## K2MgSbI [P4/nmm]
DFT-r2SCAN results
density: 3.15 g/cm³
energy above competing phases: 22 meV/atom
cohesive energy: 2.55 eV/atom

## TiV2MoO10 [Pc, no. 7]
r2SCAN+rVV10 results
magnetic moment: 0.00 μB/atom

## Lu6Mg3O2N2Se6F2 [P-1, no. 2], (111) surface
r2SCAN+rVV10 results
ionization potential: 5.31 eV

## MgAl2GeAs4 [I-42m, no. 121], neutral V_Ge
DFT-r2SCAN results
change of the net moment by a vacancy: 0.00 μB